Computed values

Task: estimate the r2SCAN result for La3GeSe2 (Immm).
Answer: K_0 66 GPa

Task: estimate the r2SCAN result for Sr4Ca2Hf3O10S2 (P21/c, monoclinic).
Answer: electronic part of the relative permittivity at the r²SCAN level 4.09

Task: estimate the HSE06 result for Sr5Si2N6 (C2/c, monoclinic).
Answer: calculated min. direct gap 2.63 eV and calculated energy gap including spin-orbit interaction 2.48 eV

Q: What does r²SCAN+rVV10 give for Li4ZnGa2SnO8 (P43212)?
A: The calculated band gap is 3.80 eV.

Q: What does HSE06+D3 give for Ca2Hg5Cd5O10(OH)2Cl2 (R3m, rhombohedral)?
A: The formation enthalpy is -1.15 eV per atom.

Q: What does r2SCAN give for Ga(OH)2Cl (P1, triclinic)?
A: The magnetization M is 0.00 Bohr magnetons per atom.

Task: estimate the r2SCAN result for Al2(NH)(NH2)N (P21).
Answer: average volume per atom 9.0 Å³/atom

Task: estimate the HSE06 result for ScTa5O14 (C2).
Answer: calculated min. direct gap 4.45 eV

Task: estimate the r2SCAN result for NdHoB2N4 (R32).
Answer: crystallographic density D_x 6.92 g cm⁻³ and E_hull (compound itself excluded from the hull) 33 meV/atom

Task: estimate the r2SCAN result for a (114)-oriented Rh2ZnTe surface (I4/mmm, tetragonal).
Answer: specific surface energy 0.41 J/m²

Q: What does r²SCAN+rVV10 give for La3SbTe2 (P-3m1)?
A: The calculated band gap is 0.00 eV.

Task: estimate the r²SCAN+rVV10 result for Ba2TeCl2 (I4/mmm).
Answer: crystallographic density D_x 4.60 g cm⁻³, E_hull (compound itself excluded from the hull) 133 meV/atom and cohesive energy 4.45 eV per atom